Calculated properties

Calculations on the gas-phase dissociation HfMeF → HfF + CH3 with r²SCAN-D4//ωB97X-D3(BJ) (remark: not checked against measurements; the spin-orbit correction may lower a closed shell slightly too much) yield a bond dissociation energy D_0 of 2.94 eV. Calculations on one Mn atom on free-standing monolayer 1T-HfS2 with two S vacancies, one in each face and as close as they can be (where it lands, in a periodic sheet of 46 atoms) with HSE06+rVV10 on r²SCAN+rVV10 geometries yield a HOMO level, with the atom-side vacuum level as zero of -4.87 eV and a LUMO energy relative to the vacuum level on the atom's side of -4.59 eV. With rev-vdW-DF2, we obtain for adsorbed Mo(c-CCHCHCHCH)(CH<sub>2</sub>CHCH<sub>2</sub>)(CO)<sub>2</sub> on Mo(321) a r<sub>max</sub>(Mo–C), adsorbate-internal bonds of 2.66 Å and a r<sub>max</sub>(C–O), adsorbate-internal bonds of 1.40 Å. Calculations on the reaction SiMe3(NMe2) → SiMe3* + NMe2* (with further changes of bonds; SiMe3(NMe2) = (dimethylamino)trimethylsilane) on bare C54-TiSi2(001) (1.57 nm² cell) with optB88-vdW//r²SCAN+rVV10 (remark: r2SCAN+rVV10 missed its lab check on barriers; includes a rearrangement of the surface; the slab has a lower form) yield an activation barrier from the adsorbed state of 1.09 eV. With r²SCAN on r²SCAN+rVV10 geometries, we obtain for a freestanding HfO<sub>2</sub> membrane with (010) faces and 6 cation layers, derived from the antipolar orthorhombic Pbca polymorph (planes indexed using lattice constants 10.0, 5.2, 5.0 Å, after adsorption of 5 H<sub>2</sub>O on each face of the 50 Å² cell) (remark: the same calculation in r2SCAN+rVV10 missed its lab check) a surface energy γ (mean of both faces, relative to the crystal and free H2O at 0 K) of -0.30 J m-2 and an adsorption energy per H<sub>2</sub>O relative to the bare film (negative if favorable) of -1.413 eV. With HSE06 ΔSCF, we obtain for an added F atom (bonded to 1 Ga at 1.92 Å and 1 In at 2.24 Å with an angle of 125°; 1.6 Å into the amorphous InGaZnO4 from the interface) at an O vacancy with added 2 F (charge 0; 2.9 Å into the amorphous InGaZnO4 from the interface) in a stack of amorphous InGaZnO<sub>4</sub> capped with amorphous SiO<sub>2</sub> (model no. 2) (remark: atoms' shifts narrowly missed their lab check; one small model of the interface; includes a wider rearrangement of the stack) a F 1s photoelectron binding energy E<sub>b</sub> (from the a-InGaZnO<sub>4</sub> valence-band top, scale anchored to one experimental line) of 682.72 eV. With HSE06 on r²SCAN geometries, we obtain for a Zn atom (bonded to 3 O; to 4 O without the defect; 2.37 Å from the defect) at an O vacancy (charge +2; the missing O was bonded to 1 Ga and 2 Zn; nearest metals Zn at 2.2 Å, Zn at 2.4 Å, Ga at 2.5 Å, Ga at 2.7 Å and Ga at 2.7 Å) in amorphous InGaZnO4 (cooled at 270 K/ps) (remark: such values missed their lab check; a learned potential made the glass; includes a lasting rearrangement of the glass) a ⁶⁷Zn NQCC (C_Q) of 57.1 MHz. Calculations on the band of the scissor of AsH2 bonded to Si (one mode per cell) at the reacting site after the step AsH3(g) → AsH2* + H* (at two bonded surface atoms (bare Si and bare Si)) on Si(110) with adsorbed H covering the rest of the surface (1.3 nm² per periodic cell) with rev-vdW-DF2 (remark: the product may have lower forms) yield a harmonic vibrational frequency of 941 1/cm. With DFT-PBEsol, we obtain for a self-supporting film (orientation (110), thickness 0.69 nm) of Pt in Fm-3m (5 ML, T = 300 K, I ∥ [001]) (remark: not checked against measurements) a width-normalized ballistic conductance at ΔE<sub>F</sub> = -0.2 eV of 14.0 G₀/nm, a width-normalized ballistic conductance at ΔE<sub>F</sub> = -0.1 eV of 16.1 G₀/nm, a width-normalized ballistic conductance at ΔE<sub>F</sub> = +0.1 eV of 14.2 G₀/nm and a width-normalized ballistic conductance at ΔE<sub>F</sub> = +0.2 eV of 12.2 G₀/nm. With ωB97M-V//ωB97X-D3(BJ), we obtain for gaseous AlF3 (name: aluminium trifluoride) (remark: unsure, as CCSD(T) disagrees; may be wrong, to judge by measurements) a vertical ionization energy of 14.85 eV. Calculations on the gas-phase reaction TeEt2 + H2O → TeEt(OH) + C2H6 with ωB97M(2)//PBE0-D3(BJ) (remark: not checked against measurements) yield a reaction enthalpy ΔH<sub>r</sub> at T = 298 K of 21.5 kJ mol⁻¹. With transition-state theory on optB88-vdW//r²SCAN+rVV10, we obtain for SiH3Cl adsorbed on amorphous Si2N2O with 1.7 NH2, 3.4 OH and 3.4 NH per nm² (1.18 nm² cell, gas at 10 Pa) (remark: not checked against measurements; one patch of a glass that a learned potential made; the slab has a lower form) a log10 θ<sub>eq</sub> of the intact molecule at 250 °C, neglecting reactions of -7.6. With DFT-r2SCAN, we obtain for an O atom (neighbours Zn at 1.94 Å (which has 3 O), Zn at 1.97 Å (4 O), Zn at 1.99 Å (4 O), Zn at 2.00 Å (4 O); 3.18 Å from the defect) at an O vacancy (charge 0; the missing O was bonded to 1 In, 1 Ga and 2 Zn; nearest metals Ga at 1.8 Å, Zn at 1.9 Å, Zn at 2.4 Å, In at 2.5 Å and In at 3.4 Å) in amorphous In-Ga-Zn oxide (In:Ga:Zn = 3:1:2) (remark: such values missed their lab check; a learned potential made the glass) a ¹⁷O C_Q of -1.32 MHz and an asymmetry parameter of the nuclear quadrupole interaction of 0.60. Calculations on gadolinium and fluorine co-doped monoclinic Hf<sub>0.5</sub>Zr<sub>0.5</sub>O<sub>2</sub> (P21/c) with cation-site and anion-site dopant fractions of 3.12% and 1.56% respectively (unstressed, disorder represented by a single Zr<sub>16</sub>Hf<sub>15</sub>GdO<sub>63</sub>F quasirandom cell) with DFT-PBEsol (remark: not checked against measurements) yield a shortest axis of the pseudocubic unit cell of 5.128 Å, an intermediate pseudocubic lattice parameter of 5.203 Å and a largest pseudocubic lattice parameter of 5.295 Å. Calculations on the gas-phase reaction Sn(vinyl)4 → Sn(vinyl)3 + vinyl with CCSD(T)//PBE0-D3(BJ) (remark: not checked against measurements) yield a bond strength as the dissociation enthalpy at T = 298 K of 321.4 kJ mol⁻¹. Calculations on an O atom (bonded to 2 In, 1 Ga and 1 Zn; 2.77 Å from the defect) at interstitial H (charge -1; as H on metal; nearest metals In at 1.7 Å, Ga at 2.5 Å, Ga at 2.6 Å, Zn at 3.2 Å and Ga at 3.3 Å) in amorphous indium gallium zinc oxide with an atomic ratio of In:Ga:Zn = 2:2:1 with DFT-r2SCAN (remark: not checked against measurements; a learned potential made the glass; usually not the lowest form at this charge; includes a lasting rearrangement of the glass; without the cell's charged background, about 0.2 eV higher per unit of positive charge; with the core hole its sign may differ) yield an initial-state chemical shift of the O 1s binding energy from its mean in the defect-free film of -0.26 eV and a ΔE<sub>B</sub>(O 1s, initial state) with respect to the same site in the defect-free cell of -0.09 eV. Calculations on the gas-phase reaction SiH2I2 → SiHI + HI with CCSD(T)//PBE0-D3(BJ) yield a reaction enthalpy ΔH<sub>r</sub> at T = 298 K of 249.5 kJ mol⁻¹. With ωB97M-V//ωB97X-D3(BJ), we obtain for the gas-phase dissociative ionization e⁻ + BCl3(OMe2) → BCl2(OMe2) + Cl⁺ + 2 e⁻ (remark: not checked against measurements) an E<sub>th</sub> (thermochemical, 0 K) of 18.04 eV. With transition-state theory on r²SCAN+rVV10, we obtain for the ligand transfer F* + AlCl(CH3)2 → CH3* + AlFCl(CH3), which hands CH3 to a top Al atom (originally bonded to 6 F) on six-coordinate site of α-AlF<sub>3</sub>(01-12) (1.92 nm² slab cell) (remark: this method missed its lab check on barriers; a higher saddle may lie on the way; a lower path may exist; the barrier may be largely the molecule's release from another site; the products lie above the transition state; the saddle may be that of another motion) a log10(k/s⁻¹) from the adsorbed state at 150 °C of -5.0, a log10(k/s⁻¹) from the adsorbed state at 250 °C of -1.7 and a log10(k/s⁻¹) from the adsorbed state at 350 °C of 0.5. With LDA on r²SCAN+rVV10 geometries, we obtain for an unsupported ultrathin film of alpha-phase Ga<sub>2</sub>O<sub>3</sub> (corundum, R-3c) consisting of 8 cation layers parallel to (01-12) (planes indexed using lattice constants 5.0, 5.0, 13.4 Å, after adsorption of 3 H<sub>2</sub>O on each face of the 27 Å² cell) (remark: the same calculation in r2SCAN+rVV10 missed its lab check) a surface energy γ (mean of both faces, relative to the crystal and free H2O at 0 K) of -1.24 J m-2 and an adsorption energy per H<sub>2</sub>O relative to the bare film (negative if favorable) of -1.571 eV. With RPBE on r²SCAN geometries, we obtain for a PKA on the O sublattice of O<sub>2</sub>Si (α-quartz type, 2-fold Si coordination, 180 atoms per supercell, 0 K, a single 14.3 eV knock-on event about 3° off [0001], at 68° to the vector to a bonded atom, aimed 1.2 Å wide of the O atom 3.0 Å downrange) (remark: not checked against measurements) a stored energy E<sub>stored</sub> of the displacement damage after structural relaxation of 7.67 eV. Calculations on H-adsorbed InP(110) (θ = 8.2 H/nm², initially adsorbate-free surface) (1.47 nm² slab cell) with r²SCAN+rVV10 yield a mean net atomic charge (Bader) of added H with 1 P neighbours of -0.49 e and a d(H-P), mean for added H bonded to 1 P of 1.416 Å. With B3LYP-D4/C-PCM, we obtain for the aqueous oxidation of the Ge-Ge bond of GeH2(GeH3)-GeH3 (a cluster model of germanium) by H2O2 with H3O⁺ (3 additional explicit water molecules, 1 M preassociated etchant, single-step oxidation) (remark: this method missed its lab check; ωB97M-V's barriers for Ge and SiGe are far above those from measured etch rates) a G(top) − G(bottom) at 25 °C for the two points that set the ωB97M-V barrier of 122.7 kJ mol⁻¹. Calculations on the HF-promoted aqueous hydrolysis of the Si-Si bond of Si(SiH<sub>3</sub>)F<sub>2</sub>-SiH<sub>3</sub> (Si cluster model) (3 extra explicit H2O, [etchant] = 1 M, associative pathway) with LC-ωPBE-D3(BJ)/SMD//B3LYP-D4 (remark: this method missed its lab check) yield a Gibbs energy change ΔG for forming the prereaction complex from the separated reactants at 25 °C of 32.8 kJ mol⁻¹, a relative Gibbs energy of TS1 (Si-O bond forming and H transfer, 25 °C, separated reactants taken as zero) of 55.2 kJ mol⁻¹, a ΔG of the first intermediate (adduct) vs. separated reactants at 25 °C of 40.9 kJ mol⁻¹, a ΔG<sub>TS2</sub> (Si-Si breaking, T = 25 °C, relative to the free reactants) of 109.9 kJ mol⁻¹, a Gibbs free energy change at 25 °C from the separated reactants to the second intermediate, with the bond broken and a new group bonded to the central atom of 93.2 kJ mol⁻¹ and a G<sub>rel</sub> of the 3rd TS (4 H transfers, T = 25 °C, separated reactants as reference) of 94.4 kJ mol⁻¹.